Calculated properties

Crystal; Functional; Remark; Insulator density [g/cm³]; Insulator's optical permittivity
InP channel with an a-Si₀.₇Ti₀.₃O₂ dielectric; r2SCAN; "a learned potential made the glass; this method failed its lab check"; 2.359; 2.533
amorphous Si0.9Zr0.1O1.22N0.52 on GaN; r2SCAN; a learned potential made the glass; 2.678; 2.774
4H-SiC channel with an a-Al₀.₅Ti₀.₅O₁.₅N₀.₁₇ dielectric; r2SCAN; a learned potential made the glass; 3.185; 3.924
InP channel with an a-Nd₀.₆Ga₀.₄O₀.₉₁N₀.₃₉ dielectric; r2SCAN; "a learned potential made the glass; this method failed its lab check"; 6.269; 4.637
Si channel with an a-Y₀.₇La₀.₃O₁.₀₉N₀.₂₇ dielectric; r2SCAN; "a learned potential made the glass; this method failed its lab check"; 5.236; 4.436
ML WS₂ channel with an a-Si₀.₆Hf₀.₄O₂ dielectric; r2SCAN; "a learned potential made the glass; this method failed its lab check"; 4.301; 2.578
Si channel with an a-Pr₀.₆Al₀.₄O₁.₅ dielectric; r2SCAN; "a learned potential made the glass; this method failed its lab check"; 5.242; 3.567
4H-SiC channel with an a-Si₀.₉Hf₀.₁O₁.₄₅N₀.₃₆ dielectric; r2SCAN; a learned potential made the glass; 2.950; 2.550
Ge channel with an a-Hf₀.₈P₀.₂O₂.₁ dielectric; r2SCAN; "a learned potential made the glass; this method failed its lab check"; 6.860; 3.369
GaN channel with an a-SiO₁.₄₅N₀.₃₆ dielectric; r2SCAN; a learned potential made the glass; 2.407; 2.474
GaN channel with an a-Mg₀.₉Hf₀.₁O₀.₉₄N₀.₁ dielectric; r2SCAN; a learned potential made the glass; 3.842; 3.241
4H-SiC channel with an a-B₀.₈Ca₀.₂O₁.₄ dielectric; r2SCAN; a learned potential made the glass; 1.898; 2.154
amorphous Dy0.8Be0.2O1.4 on 4H-SiC; r2SCAN; a learned potential made the glass; 7.826; 3.753
amorphous Ge0.8Si0.2O2 on Si; r2SCAN; "a learned potential made the glass; this method failed its lab check"; 3.312; 2.446
GaN channel with an a-Al₀.₇B₀.₃O₀.₉₁N₀.₃₉ dielectric; r2SCAN; a learned potential made the glass; 2.473; 2.763
amorphous Al0.5In0.5O1.09N0.27 on GaN; r2SCAN; a learned potential made the glass; 4.878; 3.952
GaN channel with an a-Hf₀.₈Mg₀.₂O₁.₁N₀.₄₇ dielectric; r2SCAN; a learned potential made the glass; 8.526; 4.753
Ge₇Sn channel with an a-Al₀.₅Ti₀.₅O₁.₀₇N₀.₄₆ dielectric; r2SCAN; "a learned potential made the glass; this method failed its lab check"; 3.315; 4.625
amorphous La0.9Mg0.1O1.45 on GaN; r2SCAN; a learned potential made the glass; 5.860; 4.126
ML MoTe₂ channel with an a-B₀.₈Hf₀.₂O₁.₆ dielectric; r2SCAN; "a learned potential made the glass; this method failed its lab check"; 3.179; 2.366
GaN channel with an a-Ta₀.₇Si₀.₃O₂.₀₁N₀.₂₂ dielectric; r2SCAN; a learned potential made the glass; 5.578; 3.478
Si channel with an a-Hf₀.₉Lu₀.₁O₁.₉₅ dielectric; r2SCAN; "a learned potential made the glass; this method failed its lab check"; 9.032; 4.056
4H-SiC channel with an a-Hf₀.₆Si₀.₄O₂ dielectric; r2SCAN; a learned potential made the glass; 5.675; 3.046
GaAs channel with an a-Lu₂O₃ dielectric; r2SCAN; "a learned potential made the glass; this method failed its lab check"; 9.266; 3.665